Simulation summary

compound & symmetry & method & computed band gap [eV] \\
\hline
Li$_{7}$CuTe$_{2}$O$_{10}$ & P$\bar{1}$ & an optimally tuned hybrid with spin-orbit coupling & 3.33 \\
YMgPt & P$\bar{6}$2m & r²SCAN & 0.00 \\
BeGeAs2 & I-42d & DD-RSH-CAM with spin-orbit coupling & 1.19 \\
SrSc$_{6}$Bi$_{3}$ & P4mm & r²SCAN & 0.00 \\